Simulation summary

When Li3NbSeTe3 (space group R3m, rhombohedral) is calculated with PBEsol (remark: doubtful: the gap is so narrow that the bands may be inverted), the effective mass of electrons is 0.43 m0.

When La2ZnPtO6 (space group R-3, rhombohedral) is calculated with PBEsol+U, the effective mass of electrons is 1.45 m0.